Computed values

At the DFT-r2SCAN level, Y5Zr3Ni16As12 (P-62m, hexagonal) shows a ΔEf of -0.89 eV atom⁻¹.

According to DFT-r2SCAN, Cu7Ag (Cmmm) has a reflectance at 450 nm of 57 %, a reflectance at 550 nm of 66 %, a reflectance at 633 nm of 72 % and a reflectance at 650 nm of 74 %.